DFT results

## vacancy-ordered double perovskite Cl6Cs2Te
PBEsol results
static dielectric constant: 7.5

## rhombohedral CuOSSb (space group R3m, rhombohedral), under 4 GPa
SevenNet-0 (machine-learned potential) results
remark: without LO-TO splitting
highest zone-center phonon frequency: 272 cm⁻¹